Calculated properties

orthorhombic Pt7I8Br6 in Cmce, orthorhombic, temperature: 300 by r2SCAN+rVV10 -> κL along the highest-κ direction at 300 K (r2SCAN, BTE) 0.40 W m-1 K-1, directionally averaged lattice thermal conductivity κl at 300 K for a monoisotopic composition (Peierls–Boltzmann equation, r2SCAN) 0.37 W m-1 K-1, four-phonon scattering rate of heat-carrying phonons normalized to their total rate at 300 K (Boltzmann equation, r2SCAN functional) 8.2 %, Λ at κ_cum/κL = 0.5 (r2SCAN phonon BTE, 300 K) 24.7 nm, κ_lat,b (300 K, BTE, r2SCAN) 0.33 W m-1 K-1, c-axis lattice thermal conductivity at 300 K from the Boltzmann transport equation with r2SCAN 0.40 W m-1 K-1
orthorhombic Be7SiN6 in Pmm2, orthorhombic, temperature: 300 by r²SCAN -> κL along the highest-κ direction at 300 K (r2SCAN, BTE) 56.82 W m-1 K-1, directionally averaged lattice thermal conductivity κl at 300 K for a monoisotopic composition (Peierls–Boltzmann equation, r2SCAN) 41.26 W m-1 K-1, four-phonon scattering rate of heat-carrying phonons normalized to their total rate at 300 K (Boltzmann equation, r2SCAN functional) 4.0 %, Λ at κ_cum/κL = 0.5 (r2SCAN phonon BTE, 300 K) 47.7 nm, BTE-calculated LTC along the a axis at 300 K using r2SCAN 56.82 W m-1 K-1, κ_lat,b (300 K, BTE, r2SCAN) 30.39 W m-1 K-1
rhombohedral Al4C3 in R-3m by r²SCAN -> κL along the highest-κ direction at 300 K (r2SCAN, BTE) 28.55 W m-1 K-1
orthorhombic K3TlZn2Si2Te8 in P222, orthorhombic, temperature: 300 by r²SCAN -> κL along the highest-κ direction at 300 K (r2SCAN, BTE) 0.78 W m-1 K-1, directionally averaged lattice thermal conductivity κl at 300 K for a monoisotopic composition (Peierls–Boltzmann equation, r2SCAN) 0.43 W m-1 K-1, four-phonon scattering rate of heat-carrying phonons normalized to their total rate at 300 K (Boltzmann equation, r2SCAN functional) 26.8 %, Λ at κ_cum/κL = 0.5 (r2SCAN phonon BTE, 300 K) 2.6 nm, BTE-calculated LTC along the a axis at 300 K using r2SCAN 0.22 W m-1 K-1, κ_lat,b (300 K, BTE, r2SCAN) 0.25 W m-1 K-1
trigonal Mg2ZnO3 in P-3m1, trigonal, temperature: 300, grain: 20 by r²SCAN -> κL along the highest-κ direction at 300 K (r2SCAN, BTE) 14.05 W m-1 K-1, directionally averaged lattice thermal conductivity κl at 300 K for a monoisotopic composition (Peierls–Boltzmann equation, r2SCAN) 12.75 W m-1 K-1, four-phonon scattering rate of heat-carrying phonons normalized to their total rate at 300 K (Boltzmann equation, r2SCAN functional) 9.9 %, Λ at κ_cum/κL = 0.5 (r2SCAN phonon BTE, 300 K) 12.4 nm, BTE-calculated LTC along the a axis at 300 K using r2SCAN 14.05 W m-1 K-1, κ_lat,b (300 K, BTE, r2SCAN) 14.05 W m-1 K-1
AgCd2InS4 in Cm by r2SCAN+rVV10 -> κL along the highest-κ direction at 300 K (r2SCAN, BTE) 1.56 W m-1 K-1
tetragonal Tl2InGaTe4 in I-42m, tetragonal, temperature: 300 by r2SCAN+rVV10 -> κL along the highest-κ direction at 300 K (r2SCAN, BTE) 0.86 W m-1 K-1, directionally averaged lattice thermal conductivity κl at 300 K for a monoisotopic composition (Peierls–Boltzmann equation, r2SCAN) 0.49 W m-1 K-1, four-phonon scattering rate of heat-carrying phonons normalized to their total rate at 300 K (Boltzmann equation, r2SCAN functional) 27.8 %, Λ at κ_cum/κL = 0.5 (r2SCAN phonon BTE, 300 K) 3.7 nm, BTE-calculated LTC along the a axis at 300 K using r2SCAN 0.30 W m-1 K-1, κ_lat,b (300 K, BTE, r2SCAN) 0.30 W m-1 K-1
pyrite iron disulphide in Pa-3, cubic by r²SCAN -> κL along the highest-κ direction at 300 K (r2SCAN, BTE) 42.59 W m-1 K-1
monoclinic CaScB3O7 in P21, monoclinic, temperature: 300 by r²SCAN -> κL along the highest-κ direction at 300 K (r2SCAN, BTE) 12.13 W m-1 K-1, directionally averaged lattice thermal conductivity κl at 300 K for a monoisotopic composition (Peierls–Boltzmann equation, r2SCAN) 11.58 W m-1 K-1, four-phonon scattering rate of heat-carrying phonons normalized to their total rate at 300 K (Boltzmann equation, r2SCAN functional) 4.5 %, Λ at κ_cum/κL = 0.5 (r2SCAN phonon BTE, 300 K) 62.7 nm, BTE-calculated LTC along the a axis at 300 K using r2SCAN 12.09 W m-1 K-1, κ_lat,b (300 K, BTE, r2SCAN) 11.41 W m-1 K-1
monoclinic Be2GeO4 in Pc, monoclinic, temperature: 300 by r²SCAN -> κL along the highest-κ direction at 300 K (r2SCAN, BTE) 58.76 W m-1 K-1, directionally averaged lattice thermal conductivity κl at 300 K for a monoisotopic composition (Peierls–Boltzmann equation, r2SCAN) 55.13 W m-1 K-1, four-phonon scattering rate of heat-carrying phonons normalized to their total rate at 300 K (Boltzmann equation, r2SCAN functional) 2.0 %, Λ at κ_cum/κL = 0.5 (r2SCAN phonon BTE, 300 K) 264.8 nm, BTE-calculated LTC along the a axis at 300 K using r2SCAN 53.09 W m-1 K-1, κ_lat,b (300 K, BTE, r2SCAN) 43.32 W m-1 K-1
orthorhombic Li6C3Cl2 in Pbca, orthorhombic by r²SCAN -> κL along the highest-κ direction at 300 K (r2SCAN, BTE) 1.86 W m-1 K-1
monoclinic AlWO4 in C2/m, monoclinic, temperature: 300 by r²SCAN -> κL along the highest-κ direction at 300 K (r2SCAN, BTE) 47.14 W m-1 K-1, directionally averaged lattice thermal conductivity κl at 300 K for a monoisotopic composition (Peierls–Boltzmann equation, r2SCAN) 34.25 W m-1 K-1, four-phonon scattering rate of heat-carrying phonons normalized to their total rate at 300 K (Boltzmann equation, r2SCAN functional) 2.5 %, Λ at κ_cum/κL = 0.5 (r2SCAN phonon BTE, 300 K) 75.4 nm, BTE-calculated LTC along the a axis at 300 K using r2SCAN 26.22 W m-1 K-1, κ_lat,b (300 K, BTE, r2SCAN) 47.14 W m-1 K-1
CuAuAl2Te4 in I-4, temperature: 300 by r2SCAN+rVV10 -> κL along the highest-κ direction at 300 K (r2SCAN, BTE) 1.45 W m-1 K-1, directionally averaged lattice thermal conductivity κl at 300 K for a monoisotopic composition (Peierls–Boltzmann equation, r2SCAN) 1.36 W m-1 K-1, four-phonon scattering rate of heat-carrying phonons normalized to their total rate at 300 K (Boltzmann equation, r2SCAN functional) 29.8 %, Λ at κ_cum/κL = 0.5 (r2SCAN phonon BTE, 300 K) 29.3 nm, BTE-calculated LTC along the a axis at 300 K using r2SCAN 1.45 W m-1 K-1, κ_lat,b (300 K, BTE, r2SCAN) 1.45 W m-1 K-1
β-selenium(IV) oxide by r2SCAN+rVV10 -> κL along the highest-κ direction at 300 K (r2SCAN, BTE) 3.33 W m-1 K-1
monoclinic Na2TaNbO4 in Pm, monoclinic by r²SCAN -> κL along the highest-κ direction at 300 K (r2SCAN, BTE) 22.26 W m-1 K-1
trigonal Na2LiTaNb2O6 in P3m1, trigonal, temperature: 300 by r²SCAN -> κL along the highest-κ direction at 300 K (r2SCAN, BTE) 32.39 W m-1 K-1, directionally averaged lattice thermal conductivity κl at 300 K for a monoisotopic composition (Peierls–Boltzmann equation, r2SCAN) 22.68 W m-1 K-1, four-phonon scattering rate of heat-carrying phonons normalized to their total rate at 300 K (Boltzmann equation, r2SCAN functional) 8.1 %, Λ at κ_cum/κL = 0.5 (r2SCAN phonon BTE, 300 K) 43.8 nm, BTE-calculated LTC along the a axis at 300 K using r2SCAN 32.39 W m-1 K-1, κ_lat,b (300 K, BTE, r2SCAN) 32.39 W m-1 K-1
orthorhombic IrPTe in Pbca, orthorhombic by r²SCAN -> κL along the highest-κ direction at 300 K (r2SCAN, BTE) 29.72 W m-1 K-1
orthorhombic Zn2InNS2 in Cmc21, orthorhombic, temperature: 300 by r2SCAN+rVV10 -> κL along the highest-κ direction at 300 K (r2SCAN, BTE) 15.77 W m-1 K-1, directionally averaged lattice thermal conductivity κl at 300 K for a monoisotopic composition (Peierls–Boltzmann equation, r2SCAN) 15.38 W m-1 K-1, four-phonon scattering rate of heat-carrying phonons normalized to their total rate at 300 K (Boltzmann equation, r2SCAN functional) 11.0 %, Λ at κ_cum/κL = 0.5 (r2SCAN phonon BTE, 300 K) 234.8 nm, BTE-calculated LTC along the a axis at 300 K using r2SCAN 14.11 W m-1 K-1, κ_lat,b (300 K, BTE, r2SCAN) 15.07 W m-1 K-1
BaSr3In6Ga2Ge15 in R3, temperature: 300 by r²SCAN -> κL along the highest-κ direction at 300 K (r2SCAN, BTE) 0.40 W m-1 K-1, directionally averaged lattice thermal conductivity κl at 300 K for a monoisotopic composition (Peierls–Boltzmann equation, r2SCAN) 0.40 W m-1 K-1, four-phonon scattering rate of heat-carrying phonons normalized to their total rate at 300 K (Boltzmann equation, r2SCAN functional) 11.6 %, Λ at κ_cum/κL = 0.5 (r2SCAN phonon BTE, 300 K) 11.0 nm, BTE-calculated LTC along the a axis at 300 K using r2SCAN 0.40 W m-1 K-1, κ_lat,b (300 K, BTE, r2SCAN) 0.40 W m-1 K-1
orthorhombic aluminum antimonate in Cmmm, orthorhombic, temperature: 300 by r²SCAN -> κL along the highest-κ direction at 300 K (r2SCAN, BTE) 58.37 W m-1 K-1, directionally averaged lattice thermal conductivity κl at 300 K for a monoisotopic composition (Peierls–Boltzmann equation, r2SCAN) 44.37 W m-1 K-1, four-phonon scattering rate of heat-carrying phonons normalized to their total rate at 300 K (Boltzmann equation, r2SCAN functional) 2.5 %, Λ at κ_cum/κL = 0.5 (r2SCAN phonon BTE, 300 K) 72.6 nm, BTE-calculated LTC along the a axis at 300 K using r2SCAN 27.66 W m-1 K-1, κ_lat,b (300 K, BTE, r2SCAN) 45.65 W m-1 K-1
orthorhombic Be2GeSiN4 in Pmn21, orthorhombic by r²SCAN -> κL along the highest-κ direction at 300 K (r2SCAN, BTE) 93.03 W m-1 K-1
orthorhombic SnAs2 in Pbam, orthorhombic, temperature: 300 by r2SCAN+rVV10 -> κL along the highest-κ direction at 300 K (r2SCAN, BTE) 16.71 W m-1 K-1, directionally averaged lattice thermal conductivity κl at 300 K for a monoisotopic composition (Peierls–Boltzmann equation, r2SCAN) 7.09 W m-1 K-1, four-phonon scattering rate of heat-carrying phonons normalized to their total rate at 300 K (Boltzmann equation, r2SCAN functional) 8.5 %, Λ at κ_cum/κL = 0.5 (r2SCAN phonon BTE, 300 K) 49.3 nm, BTE-calculated LTC along the a axis at 300 K using r2SCAN 1.21 W m-1 K-1, κ_lat,b (300 K, BTE, r2SCAN) 2.56 W m-1 K-1
cubic LiZrNiIn in F-43m, cubic, temperature: 300 by r²SCAN -> κL along the highest-κ direction at 300 K (r2SCAN, BTE) 14.19 W m-1 K-1, directionally averaged lattice thermal conductivity κl at 300 K for a monoisotopic composition (Peierls–Boltzmann equation, r2SCAN) 16.16 W m-1 K-1, four-phonon scattering rate of heat-carrying phonons normalized to their total rate at 300 K (Boltzmann equation, r2SCAN functional) 15.2 %, Λ at κ_cum/κL = 0.5 (r2SCAN phonon BTE, 300 K) 29.5 nm, BTE-calculated LTC along the a axis at 300 K using r2SCAN 14.19 W m-1 K-1, κ_lat,b (300 K, BTE, r2SCAN) 14.19 W m-1 K-1
tetragonal Cu2MgGeTe4 in I-42m, tetragonal by r2SCAN+rVV10 -> κL along the highest-κ direction at 300 K (r2SCAN, BTE) 6.68 W m-1 K-1
Zn2SnSiAs4 in I-42m, temperature: 300 by r2SCAN+rVV10 -> κL along the highest-κ direction at 300 K (r2SCAN, BTE) 18.68 W m-1 K-1, directionally averaged lattice thermal conductivity κl at 300 K for a monoisotopic composition (Peierls–Boltzmann equation, r2SCAN) 18.24 W m-1 K-1, four-phonon scattering rate of heat-carrying phonons normalized to their total rate at 300 K (Boltzmann equation, r2SCAN functional) 10.5 %, Λ at κ_cum/κL = 0.5 (r2SCAN phonon BTE, 300 K) 232.0 nm, BTE-calculated LTC along the a axis at 300 K using r2SCAN 18.68 W m-1 K-1, κ_lat,b (300 K, BTE, r2SCAN) 18.68 W m-1 K-1
BeAl2SiO6 in P42/nmc, temperature: 300 by r²SCAN -> κL along the highest-κ direction at 300 K (r2SCAN, BTE) 45.27 W m-1 K-1, directionally averaged lattice thermal conductivity κl at 300 K for a monoisotopic composition (Peierls–Boltzmann equation, r2SCAN) 38.87 W m-1 K-1, four-phonon scattering rate of heat-carrying phonons normalized to their total rate at 300 K (Boltzmann equation, r2SCAN functional) 2.0 %, Λ at κ_cum/κL = 0.5 (r2SCAN phonon BTE, 300 K) 90.9 nm, BTE-calculated LTC along the a axis at 300 K using r2SCAN 45.27 W m-1 K-1, κ_lat,b (300 K, BTE, r2SCAN) 45.27 W m-1 K-1
chalcopyrite magnesium silicon arsenide in I-42d, tetragonal, temperature: 300 by r²SCAN -> κL along the highest-κ direction at 300 K (r2SCAN, BTE) 21.49 W m-1 K-1, directionally averaged lattice thermal conductivity κl at 300 K for a monoisotopic composition (Peierls–Boltzmann equation, r2SCAN) 21.47 W m-1 K-1, four-phonon scattering rate of heat-carrying phonons normalized to their total rate at 300 K (Boltzmann equation, r2SCAN functional) 10.1 %, Λ at κ_cum/κL = 0.5 (r2SCAN phonon BTE, 300 K) 232.3 nm, BTE-calculated LTC along the a axis at 300 K using r2SCAN 21.10 W m-1 K-1, κ_lat,b (300 K, BTE, r2SCAN) 21.10 W m-1 K-1
orthorhombic Rb2SnTe4 in Pnma, orthorhombic, temperature: 300 by r2SCAN+rVV10 -> κL along the highest-κ direction at 300 K (r2SCAN, BTE) 0.38 W m-1 K-1, directionally averaged lattice thermal conductivity κl at 300 K for a monoisotopic composition (Peierls–Boltzmann equation, r2SCAN) 0.31 W m-1 K-1, four-phonon scattering rate of heat-carrying phonons normalized to their total rate at 300 K (Boltzmann equation, r2SCAN functional) 14.7 %, Λ at κ_cum/κL = 0.5 (r2SCAN phonon BTE, 300 K) 8.2 nm, BTE-calculated LTC along the a axis at 300 K using r2SCAN 0.24 W m-1 K-1, κ_lat,b (300 K, BTE, r2SCAN) 0.38 W m-1 K-1
monoclinic disilicon tritelluride in Cm, monoclinic, temperature: 300 by r2SCAN+rVV10 -> κL along the highest-κ direction at 300 K (r2SCAN, BTE) 0.90 W m-1 K-1, directionally averaged lattice thermal conductivity κl at 300 K for a monoisotopic composition (Peierls–Boltzmann equation, r2SCAN) 0.68 W m-1 K-1, four-phonon scattering rate of heat-carrying phonons normalized to their total rate at 300 K (Boltzmann equation, r2SCAN functional) 28.0 %, Λ at κ_cum/κL = 0.5 (r2SCAN phonon BTE, 300 K) 10.0 nm, BTE-calculated LTC along the a axis at 300 K using r2SCAN 0.90 W m-1 K-1, κ_lat,b (300 K, BTE, r2SCAN) 0.80 W m-1 K-1
monoclinic calcium nitride in C2/m, monoclinic, temperature: 300 by r²SCAN -> κL along the highest-κ direction at 300 K (r2SCAN, BTE) 3.57 W m-1 K-1, directionally averaged lattice thermal conductivity κl at 300 K for a monoisotopic composition (Peierls–Boltzmann equation, r2SCAN) 2.98 W m-1 K-1, four-phonon scattering rate of heat-carrying phonons normalized to their total rate at 300 K (Boltzmann equation, r2SCAN functional) 14.2 %, Λ at κ_cum/κL = 0.5 (r2SCAN phonon BTE, 300 K) 6.2 nm, BTE-calculated LTC along the a axis at 300 K using r2SCAN 3.00 W m-1 K-1, κ_lat,b (300 K, BTE, r2SCAN) 3.57 W m-1 K-1
tetragonal magnesium antimonate in P42/mnm, tetragonal, temperature: 300 by r²SCAN -> κL along the highest-κ direction at 300 K (r2SCAN, BTE) 32.96 W m-1 K-1, directionally averaged lattice thermal conductivity κl at 300 K for a monoisotopic composition (Peierls–Boltzmann equation, r2SCAN) 29.85 W m-1 K-1, four-phonon scattering rate of heat-carrying phonons normalized to their total rate at 300 K (Boltzmann equation, r2SCAN functional) 2.6 %, Λ at κ_cum/κL = 0.5 (r2SCAN phonon BTE, 300 K) 111.3 nm, BTE-calculated LTC along the a axis at 300 K using r2SCAN 27.62 W m-1 K-1, κ_lat,b (300 K, BTE, r2SCAN) 27.62 W m-1 K-1
zinc blende magnesium selenide in F-43m, cubic, temperature: 300 by r²SCAN -> κL along the highest-κ direction at 300 K (r2SCAN, BTE) 26.88 W m-1 K-1, directionally averaged lattice thermal conductivity κl at 300 K for a monoisotopic composition (Peierls–Boltzmann equation, r2SCAN) 29.84 W m-1 K-1, four-phonon scattering rate of heat-carrying phonons normalized to their total rate at 300 K (Boltzmann equation, r2SCAN functional) 15.8 %, Λ at κ_cum/κL = 0.5 (r2SCAN phonon BTE, 300 K) 89.1 nm, BTE-calculated LTC along the a axis at 300 K using r2SCAN 26.88 W m-1 K-1, κ_lat,b (300 K, BTE, r2SCAN) 26.88 W m-1 K-1